Computed values

DFT-PBEsol run on Ti₂FeCoNi₂GaAl (No. 25), superlattice with a 1 + 1 repeat finished: mean Fe–neighbor distance (8 nearest neighbors) = 2.506 Å